First-principles data

C7H10Se5 (space group P1)
functional: rVV10
orientationally averaged effective hole mass (harmonic average): 1.747 m_e

AgAlSe2O8 (space group C2/m), at 2 GPa
functional: r2SCAN
remark: doubtful
orientationally averaged effective hole mass (harmonic average): 4.634 m_e

GeH2I2 (space group C2/m)
functional: rVV10
remark: doubtful: it relaxed to a cell whose proportions differ from the given one's by over 8%
orientationally averaged effective hole mass (harmonic average): 1.171 m_e

tantalum pentoxide (Ta2O5) (space group C2/m)
functional: LAK
orientationally averaged effective hole mass (harmonic average): 1.325 m_e

Na3InCl6 (space group R-3)
functional: PBEsol
remark: doubtful
orientationally averaged effective hole mass (harmonic average): 4.734 m_e

CsAg2TlSe2 (space group P-3m1)
functional: r2SCAN
orientationally averaged effective hole mass (harmonic average): 0.531 m_e
shear modulus (VRH average): 15.61 GPa
modulus of elasticity (Hill average): 40.70 GPa
C11: 70.79 GPa
C12: 37.55 GPa

brookite (titanium dioxide), +3.6% [001]/[100] shear strain
functional: GFN1-xTB (tight binding)
orientationally averaged effective hole mass (harmonic average): 2.950 m_e
E_strain: 2.634 meV atom⁻¹
shear stress τ: 2.424 GPa
experiment: unstrained TiO2 (anatase, I41/amd): hole mass = 0.8 m_e (298 K)

ordered HgAl1.5Ga0.5Te4 (space group C2)
functional: PBEsol
orientationally averaged effective hole mass (harmonic average): 0.225 m_e